GaAl2NP2 in I-4m2, (100) surface, 7.3 Å film / HSE06@PBE / CBM depth below vacuum 3.84 eV
Sr2BaNa3P3 in Amm2 / DFT (PBEsol) / E_form -0.82 eV/atom